First-principles data

Ni3Si (Pm-3m), K diffusion by exchange with a vacancy, on Ni's site, paired with a vacancy of Ni, rich limits set by the pure elements or spontaneous vacancies, ignoring other compounds by PBEsol on r2SCAN geometries (remark: the same calculation in r2SCAN missed its lab check; diffusion in real samples may be far faster) => activation energy of diffusion with equilibrium vacancies, Ni-rich 2.22 eV, activation energy of diffusion with equilibrium vacancies, Si-rich 1.51 eV
protolytic elimination of H2 from GeH4 + HBr to form GeH3Br in the gas phase by transition-state theory with Eckart tunneling on PW6B95-D3(BJ)//ωB97X-D3(BJ) (remark: the same calculation in ωB97M-V missed its lab check on rates) => log10 rate constant (cm3 molecule-1 s-1, 100 °C, high-P limit) -33.3, log10 rate constant (cm3 molecule-1 s-1, 200 °C, high-P limit) -28.7, log10 rate constant (cm3 molecule-1 s-1, 300 °C, high-P limit) -25.7, log10 rate constant (cm3 molecule-1 s-1, 400 °C, high-P limit) -23.5